At the r2SCAN+rVV10 level, Pb2(NO3)F3 (Cm) shows a magnetic moment per atom of 0.00 Bohr magnetons per atom.
According to PET-MAD, by heating in classical dynamics, CdCl2 (Pnnm) (temperature: 800) has a first structural phase transition temperature (change in average-structure symmetry, MD with a universal MLIP) of 650 K.
According to r2SCAN+rVV10, LiBCl4 (I-4) has a calculated min. direct gap of 6.79 eV.
According to DFT (PBEsol), YSbTe (I4/mmm) has a phonon-limited resistivity along the most conductive direction at 300 K of 17.07 μΩ cm, a resistivity anisotropy ρ_max/ρ_min of 9.59, a resistivity due to phonon scattering at 77 K, calculated with Ziman's formula of 4.61 μΩ cm, a temperature coefficient of the phonon-limited resistivity at 300 K of 0.35 % per K, a Drude relaxation time at 300 K of 12.9 fs and a plasma frequency (PBEsol) of 3.94 eV.